First-principles data

| Crystal | Space group | System | Method | Remark | Result |
|---|---|---|---|---|---|
| β-ZrF₄(100) surface | - | ligand transfer F* + Al(CH3)3 → CH3* + AlF(CH3)2, which hands CH3 to a top Zr atom (originally bonded to 6 F), 1.54 nm² cell | ωB97M-V//r2SCAN+rVV10 | r2SCAN+rVV10 missed its lab check on barriers; a higher saddle may lie on the way; a lower path may exist | reaction barrier with respect to the adsorbed reactant 0.12 eV; transition-state energy relative to the separated reactants -1.21 eV; reverse barrier from the adsorbed products 0.46 eV; overall activation energy with desorption included, taken as the largest climb from any state to a later one 1.92 eV |
| [Ti(C₁₀H₁₂N₂O₈)(H₂O)] in water | - | distorted pentagonal bipyramidal, singlet, ligand bound by 2 amine N and 4 carboxyl O; ligand, in any protonation state: ethylenediaminetetraacetate | B3LYP-D4/C-PCM with no outer waters | - | O–H bond length for the most positively charged H 0.971 angstrom; zero-point energy 698.4 kJ/mol; co-ordination number of the titanium centre 7 |
| pair of neutral S and Pd atoms in vacuum | - | lowest electronic state found, head-on collision, by centre-of-mass energy | scalar-relativistic MP2 | not checked against measurements | minimum internuclear distance at a collision energy of 1 eV 1.636 angstrom; minimum internuclear distance at a collision energy of 3 eV 1.569 angstrom; minimum internuclear distance at a collision energy of 10 eV 1.430 angstrom; minimum internuclear distance at a collision energy of 30 eV 1.240 angstrom; minimum internuclear distance at a collision energy of 100 eV 1.004 angstrom; minimum internuclear distance at a collision energy of 300 eV 0.790 angstrom |
| pair of neutral Ge and Re atoms in vacuum | - | lowest electronic state found, relative to the separate atoms | scalar-relativistic CCSD(T) | not checked against measurements; lacks spin-orbit coupling, which matters here; less sure, as one determinant describes the pair poorly | interaction energy at a separation of 1.3 Å 46.73 eV; interaction energy at a separation of 1.5 Å 17.83 eV |
| bare W(110) | - | reaction [S]* + Hf(OiPr)4 → OiPr* + [S]Hf(OiPr)3* (Hf(OiPr)4 = tetraisopropoxohafnium) at a full inhibitor layer of butanethiol (bound by BuSH → C4H9* + S* + ½ H2; 2.7 per nm²), 1.48 nm² cell | rev-vdW-DF2//r2SCAN+rVV10 | not checked against measurements | reaction energy from the separated reactants to the adsorbed products 0.18 eV; overall energy change of reaction from isolated reactants to isolated products 4.38 eV |
| amorphous In-Ga-Zn oxide (In:Ga:Zn = 3:1:1) | - | O atom (bonded to 4 In at 2.20 to 2.51 Å), defect-free, quenched sample 2 | r²SCAN | such values missed their lab check; a learned potential made the glass | C_Q (e²qQ/h) of ¹⁷O 1.31 MHz; quadrupolar asymmetry 0.46 |
| gaseous CrO2Br2 | - | name: dibromodioxochromium | binary-encounter-Bethe (BEB) theory on Hartree-Fock orbitals with an ωB97M-V threshold | not checked against measurements; its ionization threshold is unsure; Hartree-Fock's electronic state may differ from DFT's | k_ion (Maxwellian electrons, k_BT = 2 eV) 1.8e-16 m³/s; k_ion (Maxwellian electrons, k_BT = 3 eV) 1.8e-15 m³/s; k_ion (Maxwellian electrons, k_BT = 5 eV) 1.4e-14 m³/s; k_ion (Maxwellian electrons, k_BT = 10 eV) 7.8e-14 m³/s |
| amorphous InGaZnO4 (cooled at 3 K/ps) | - | O atom (neighbours Ga at 1.93 Å (which has 5 O), Zn at 2.00 Å (4 O), Ga at 2.00 Å (5 O), In at 2.32 Å (6 O); 2.28 Å from the defect) at an O vacancy holding one H (charge -1; as H on metal; the missing O was bonded to 1 In, 1 Ga and 2 Zn; nearest metals Zn at 1.6 Å, Zn at 1.9 Å, Ga at 2.2 Å, In at 2.6 Å and Ga at 3.0 Å) | r2SCAN ΔSCF | not checked against measurements; a learned potential made the glass; metals trap two of the electrons, and in HSE06 such forms are almost never as stable as charge +1; without the cell's charged background, about 0.2 eV higher per unit of positive charge | oxygen 1s core-level binding energy minus its mean value in the film without defects 0.23 eV |
| gaseous PtF2 | - | 10 Pa in 100 Pa of N2 | unimolecular rate theory on r2SCAN-D4//PBE0-D3(BJ) | the same calculation in ωB97M-V missed its lab check on main-group rates; spin-orbit coupling is treated only roughly; the program warned about an electronic state | log k upper limit (base 10, k in s⁻¹) for total one-step unimolecular decomposition at 100 °C -55.4; log k upper limit (base 10, k in s⁻¹) for total one-step unimolecular decomposition at 200 °C -41.4; log k upper limit (base 10, k in s⁻¹) for total one-step unimolecular decomposition at 300 °C -32.3; log k upper limit (base 10, k in s⁻¹) for total one-step unimolecular decomposition at 400 °C -26.0 |
| gaseous HfCl | - | name: hafnium monochloride | ωB97M-V//ωB97X-D3(BJ) | not checked against measurements; includes a large, rough spin-orbit shift | EA_adiab 0.33 eV; vertical detachment energy of the anion 0.44 eV |
| hydroxylated monoclinic ZrO2(-111), with 4.5 bridging OH per nm², carrying the product of O-H* + MoO2Cl2 → O-MoO2Cl* + HCl | - | reaction MoO2Cl* + H2 → (MoO2Cl·H2)* (with its H-H bond parted), 1.33 nm² cell | HSE06-D3(BJ)//r2SCAN+rVV10 | not checked against measurements; a structure isn't fully relaxed; the precursor's own reaction is doubtful | reaction energy from the separated reactants to the adsorbed products -0.54 eV |
| scandium ruthenium silicide (Sc₂RuSi₂) | #12 | r2SCAN structure, axes b < c < a | PBEsol + Boltzmann transport with a constant mean free path | not checked against measurements | relative resistivity change in a transverse magnetic field (orbital effect, averaged over three axes, B times mean free path of 100 T nm) 1.6 %; relative resistivity change in a transverse magnetic field (orbital effect, averaged over three axes, B times mean free path of 1000 T nm) 52 %; orbital LMR at B × MFP = 100 T nm (mean of three axes) 0.81 %; orbital LMR at B × MFP = 1000 T nm (mean of three axes) 20 % |
| exchange reaction SiBr₄(g) + SiH₃N(CH₃)₂(g) → SiBr₃N(CH₃)₂(g) + SiH₃Br(g) | - | - | PW6B95-D3(BJ)//ωB97X-D3(BJ) | not checked against measurements; part of the path wasn't followed, so the barrier may be higher | ΔH‡(298 K) relative to separated reactants on the singlet surface 65.1 kJ/mol |
| α-Al2O3 | R-3c | Ni on Al's site, charge +1, no free-carrier scattering, 1e20 defects/cm³ | r2SCAN + T-matrix and Boltzmann transport | this method missed its lab check on dopants that give free carriers; the defect's scattering is probably a little low | average phonon-defect relaxation rate 1/τ at 2 THz, force-constant change only 0.095 ns⁻¹; average phonon-defect relaxation rate 1/τ at 3 THz, force-constant change only 0.52 ns⁻¹; average phonon-defect relaxation rate 1/τ at 4 THz, force-constant change only 1.7 ns⁻¹; average phonon-defect relaxation rate 1/τ at 6 THz, force-constant change only 9.8 ns⁻¹; average phonon-defect relaxation rate 1/τ at 8 THz, force-constant change only 29 ns⁻¹; average phonon-defect relaxation rate 1/τ at 12 THz, force-constant change only 56 ns⁻¹ |
| HF₂⁻-induced splitting of B(OH)₂-OB(OH)₂ (B₂O₃ model cluster) at its B–O bond under aqueous conditions | - | 3 further explicit waters, etchant at 1 mol/L, associative path | ωB97M-V/SMD//B3LYP-D4 | this method missed its lab check | electronic energy of the pre-reaction complex with respect to the separated reactants -50.9 kJ/mol; relative electronic energy of TS1 (B–F formation and H transfer, separated reactants set to zero) -22.4 kJ/mol; ΔE_el(separated reactants → intermediate adduct) -52.0 kJ/mol; E_elec(TS2, B–O breaking and H transfer) − E_elec(separated reactants) -31.1 kJ/mol; product complex (PC) electronic energy relative to infinitely separated reactants -83.3 kJ/mol |
| electron-induced ion-pair dissociation of gaseous Mo(CO)₂(NO) into CO⁺ and Mo(CO)(NO)⁻ | - | - | B2GP-PLYP-D3(BJ)//ωB97X-D3(BJ) | not checked against measurements; spin-contaminated | minimum energy thermochemically required for the reaction at 0 K 13.97 eV |
| an O vacancy near the interface of SiO2 on the polar faces of GaN | - | 0.7 Å into the amorphous SiO2 from interface 1, the Ga face, (0001), of GaN against SiO2, total charge 0, reaction: the O vacancy + H2 → 2 H on its cations | r2SCAN + transition-state theory with a kT/h prefactor | one path at one site in one model; not checked against measurements | log10 of the zero-point-energy-corrected forward reaction frequency in Hz (s⁻¹) at 125 °C 8.8; log10 of the zero-point-energy-corrected forward reaction frequency in Hz (s⁻¹) at 400 °C 10.7; decadic logarithm of the ZPVE-corrected rate constant of the reverse reaction in s⁻¹ at 125 °C -7.7; decadic logarithm of the ZPVE-corrected rate constant of the reverse reaction in s⁻¹ at 400 °C 0.9 |
| Ru | #194 | free-standing (0001) nanofilm (thickness 0.64 nm), 3 atomic layers, with 7.9 F atoms/nm² adsorbed in an ordered layer on the top face | RPBE on rescaled r2SCAN geometries | - | density of states at the Fermi energy per conductor atom 0.817 states/(eV atom) |
| oxygen interstitial defect in amorphous In-Ga-Zn oxide of metal composition In:Ga:Zn = 1:4:1 | - | at a site where it rests at charge 0 as a peroxide ion, with O bonded to Ga at 1.95 Å, Ga at 2.09 Å, and O bonded to Ga at 1.92 Å, Ga at 1.96 Å | HSE06 | a learned potential made the glass; not checked against measurements, and a related check on crystals missed; one site in one model | trap level E_t − E_v (0/2−) 1.26 eV |
| CuAl2 | I4/mcm | stoichiometric crystal | RPBE + transition-state theory with r2SCAN vibrations | the same calculation in r2SCAN missed its lab check on diffusion in compounds; a lower path may exist | E_a of Al net-transport diffusivity (not tracer) at 300 °C, ∥ c 1.71 eV; log10 D_Al (cm²/s) at 100 °C, ∥ c, net transport, not tracer -24.3; log10 D_Al (cm²/s) at 300 °C, ∥ c, net transport, not tracer -16.3; log10 D_Al (cm²/s) at 400 °C, ∥ c, net transport, not tracer -14.1 |
| amorphous Si₃N₄ film surface with NH₂ and NH site densities of 4.3 and 4.3 nm⁻², respectively | - | reaction [C2H2N3]* + HfCl4 → Cl* + [C2H2N3]HfCl3 at a full inhibitor layer of 1,2,4-triazole (bound by triazole + NH2* → C2H2N3* + NH3; 3.4 per nm²), less one molecule per cell,, 1.16 nm² cell | r2SCAN+rVV10 | not checked against measurements; its edge-sharing tetrahedra may be unusually reactive; one patch of a glass that a learned potential made; the slab has a lower form | reaction energy from the separated reactants to the adsorbed products -0.65 eV; overall energy change of reaction from isolated reactants to isolated products 0.14 eV |
| O-vacancy defect near the interface of an amorphous HfO₂ film on amorphous In₂O₃ | - | 2.4 Å into the amorphous In2O3 from interface 1, at a site bonded to 4 In, Fermi level at the VBM of amorphous In2O3, against O2 molecules | HSE06 | one site in one model; not converged with the cell's size; a lower structure may be missing; not checked against measurements | defect formation energy in charge state +2 -2.24 eV |
| gaseous Bi(vinyl)2⁻ | - | singlet, anion of: divinylbismuth | ωB97X-D3(BJ) | - | zero-point energy 2.210 eV |
| thermal ALD of RuSi on Ru/Si-terminated CsCl-type RuSi(110) from Ru(acac)2(CO)2, then Si3H8 | - | doses: 10 Pa for 2 s then 100 Pa for 10 s, with 5 s purges, acac: acetylacetonate | a mean-field microkinetic model on r2SCAN+rVV10//rev-vdW-DF2 (worse than guessing on published processes) | this model missed its lab check; the model has no sink for the precursor's carbon, so any that stays limits growth; saturation is unsure, as dense layers rebuild the surface; no growth of RuSi, with solid SiO2 favoured; that may be false, as this functional puts deposition too far uphill | net Ru GPC at 200 °C 0.00 atoms/nm²; net Si GPC at 200 °C 0.00 atoms/nm²; net Ru GPC at 300 °C 0.00 atoms/nm²; net Si GPC at 300 °C 0.00 atoms/nm²; net Ru GPC at 400 °C 0.00 atoms/nm²; net Si GPC at 400 °C 0.00 atoms/nm² |